crystal  case  method  remark  ΔE(TS2, Ti–N cleavage) relative to separated reactants [kJ/mol]
the aqueous cleavage of the Ti-N bond of Ti(OH)3-NHTi(OH)3 (a cluster model of the oxidised surface of a nitride of Ti) by HF  3 further explicit waters, etchant at 1 mol/L, a path on which the metal first binds the new group  ωB97M-V/SMD//B3LYP-D4  this method missed its lab check; no saddle was found, so a constrained structure stands in for it; includes the metal's uptake of water; the metal may hold too few waters; forms with a further bridge, which can be much lower, were left out  -112.3